Calculated properties

| formula | space group | system | functional | result |
|---|---|---|---|---|
| Cr3Si-type Mo3Sn | - | - | PBEsol+DMFT | maximum PM-phase persistent d-shell moment 0.091 μB; largest instantaneous d-shell magnetic moment 1.769 μB; mass enhancement factor 1.120 |
| D019 Fe3Sn | P63/mmc | +1.2% biaxial strain in the (0001) plane | r2SCAN | (0001) out-of-plane strain -0.749 % |